monoclinic YbLuO₂Cl₂ (P2/m) was studied in r²SCAN-L (remark: doubtful: it includes the strain energy of another functional's geometry), where its formation energy referenced to the R3̄m phases of YbOCl and LuOCl equals -0.216 meV per atom.